non-crystalline In–Ga–Zn oxide with [In]:[Ga]:[Zn] = 2:2:1, O atom (bonded to 1 In and 2 Zn at 1.87 to 2.02 Å), pristine structure from quench run 1 by r2SCAN with semicore states (remark: such values missed their lab check; a learned potential made the glass) => NQCC C_Q for ¹⁷O 5.63 MHz
amorphous indium-zinc oxide (1:1 In:Zn), O atom (bonded to 3 In and 1 Zn at 2.07 to 2.20 Å), pristine structure from quench run 3 by LAK on r2SCAN geometries (remark: such values missed their lab check; a learned potential made the glass; the sign means little, as η is near 1) => NQCC C_Q for ¹⁷O 1.16 MHz
low-density amorphous InGaZnO4 (5.24 g/cm³), O atom (bonded to 1 In, 2 Ga and 1 Zn at 1.90 to 2.27 Å), pristine structure from quench run 6 by LAK on r2SCAN geometries (remark: such values missed their lab check; a learned potential made the glass) => NQCC C_Q for ¹⁷O -3.18 MHz
amorphous In-Ga-Zn oxide (In:Ga:Zn = 1:2:1), O atom (bonded to 1 In, 2 Ga and 1 Zn at 1.85 to 2.24 Å) (the lower in coupling of 2 such), defect-free, quenched sample 1 by LAK on r2SCAN geometries (remark: such values missed their lab check; a learned potential made the glass) => NQCC C_Q for ¹⁷O -2.16 MHz
non-crystalline In–Ga–Zn oxide with [In]:[Ga]:[Zn] = 1:1:2, O atom (neighbours Ga at 1.80 Å (which has 4 O), Ga at 2.06 Å (6 O), In at 2.11 Å (5 O); 3.51 Å from the defect) at an O vacancy (charge 0; the missing O was bonded to 1 In, 1 Ga and 2 Zn; nearest metals Zn at 1.6 Å, Zn at 1.7 Å, In at 2.1 Å, Ga at 2.9 Å and Ga at 3.7 Å) by HSE06 on r2SCAN geometries (remark: such values missed their lab check; a learned potential made the glass; includes a lasting rearrangement of the glass) => NQCC C_Q for ¹⁷O 4.42 MHz, EFG asymmetry parameter η 0.73
amorphous In-Ga-Zn oxide (In:Ga:Zn = 1:3:6), O atom (bonded to 1 Ga and 3 Zn; 2.96 Å from the defect) at an O vacancy holding one H (charge -1; as H on metal; the missing O was bonded to 1 Ga and 3 Zn; nearest metals Ga at 1.8 Å, Zn at 1.9 Å, Zn at 2.2 Å, Zn at 2.6 Å and Zn at 3.3 Å) by LAK on r2SCAN geometries (remark: such values missed their lab check; a learned potential made the glass; metals trap two of the electrons, and in HSE06 such forms are almost never as stable as charge +1) => NQCC C_Q for ¹⁷O 3.19 MHz
non-crystalline In–Ga–Zn oxide with [In]:[Ga]:[Zn] = 5:1:3, O atom (neighbours Ga at 1.88 Å (which has 5 O), Zn at 1.90 Å (3 O), In at 2.22 Å (6 O), In at 2.51 Å (6 O); 3.14 Å from the defect) at an O vacancy holding one H (charge +1; as H on metal; the missing O was bonded to 1 Ga and 2 Zn; nearest metals Ga at 1.8 Å, Zn at 2.0 Å, Zn at 2.3 Å, Zn at 2.9 Å and Zn at 3.2 Å) by r2SCAN meta-GGA (remark: such values missed their lab check; a learned potential made the glass) => NQCC C_Q for ¹⁷O 3.07 MHz, EFG asymmetry parameter η 0.24
non-crystalline In–Ga–Zn oxide with [In]:[Ga]:[Zn] = 1:3:2, O atom (bonded to 1 In and 3 Zn at 1.97 to 2.09 Å), pristine structure from quench run 4 by HSE06 on r2SCAN geometries (remark: such values missed their lab check; a learned potential made the glass) => NQCC C_Q for ¹⁷O -2.54 MHz